- BaLaGaTiO6 (F-43m): r2SCANh, of the electrons alone, at long wavelengths birefringence δ 0.000, refractive index n 2.200
- NaGe3N4 (Pbca): r2SCAN+rVV10 with the gap of HSE06, with independent particles Im(ñ) of the film at 193 nm 0.97, n_film(193 nm) 2.57
- magnesium hafnium sulfide MgHfS3 (R-3): r2SCAN+rVV10 heat of formation -1.73 eV/atom
- double half-Heusler Ti2Ni2InSb: r2SCAN+rVV10 density 7.33 g/cm³, formation energy with respect to competing phases -48 meV/atom, cohesive energy of the solid 4.71 eV/atom
- gadolinium cobalt iridium boride Gd2CoIrB4 (P2_1/m), temperature: 300: HSE06 (remark: without scattering by spins, k-mesh untested) largest eigenvalue of the κ_l tensor at 300 K (HSE06 + BTE) 20.10 W/m-K, mean lattice contribution to the thermal conductivity at 300 K with all elements monoisotopic (Boltzmann equation, HSE06) 19.22 W/m-K, a-axis lattice thermal conductivity at 300 K (BTE, HSE06) 15.68 W/m-K, b-axis lattice thermal conductivity at 300 K (HSE06, phonon BTE) 20.10 W/m-K, lattice thermal conductivity along the c axis at 300 K (BTE, HSE06) 18.39 W/m-K
- CsRb5BaSi8O20 (Pm): r2SCAN, from the elastic constants polycrystalline P-wave velocity V_P 4.35 km/s, transverse elastic wave velocity v_t of the polycrystalline material 2.39 km/s, Debye characteristic temperature from elastic data 300 K
- BaMgSc2Al2Si2O12 (C2): r²SCAN compression modulus 98 GPa
- LiGeN (R3m): HSE06+D3 theoretical E_gap 2.34 eV
- Sc3P2S (P6_3/mmc): r²SCAN compression modulus 102 GPa
- PtSiS (P2_13): r2SCAN+rVV10 total magnetic moment per atom 0.00 μB per atom
- RhPO4 (Cmcm), start: r²SCAN: GW (G0W0@r2SCAN) theoretical E_gap 2.74 eV
- Yb-Mg-Pd compound YbMg5Pd (Cmcm): r²SCAN density 4.27 g/cm³, cohesive energy of the solid 2.40 eV/atom, DOS at E_F 0.583 per eV per atom